Simulation summary

The (110) surface of Ta8Au (space group I4/mmm) (13.6 Å film) was studied in HSE06 (remark: doubtful: it includes the strain energy of another functional's geometry), where its surface energy equals 3.11 J m-2.

A (1 0 0) slab of tetragonal AuCo2V2 (space group P4/mbm) (10.2 Å thick layer) was studied in HSE06 (remark: doubtful: it includes the strain energy of another functional's geometry), where its surface energy equals 2.59 J m-2.

A (0 0 1) slab of orthorhombic SnNb (space group Cmcm) (11.1 Å thick layer) was studied in PET-OMat-S (machine-learned potential), where its surface energy equals 1.72 J m-2.

A (1 1 0) slab of tetragonal La3Ba (space group P4/mmm) (13.1 Å thick layer) was studied in r²SCAN, where its surface energy equals 0.55 J m-2.

Within PBEsol, a (0 1 0) slab of monoclinic PtSeTe (space group P21/m) (9.8 Å thick layer) is found to have a surface energy of 0.96 J m-2.

A (1 0 0) slab of tetragonal Rh3RuHf4 (space group I4/mmm) (9.0 Å thick layer) was studied in HISS (remark: doubtful: it includes the strain energy of another functional's geometry), where its surface energy equals 1.75 J m-2.

The (010) surface of Tl2PdClBr3 (space group Amm2) (15.2 Å film) was studied in PBEsol, where its surface energy equals 0.17 J m-2.

A (0 1 0) slab of orthorhombic ZnCa2O3 (space group Immm) (14.0 Å thick layer) was studied in HSE06, where its surface energy equals 0.59 J m-2.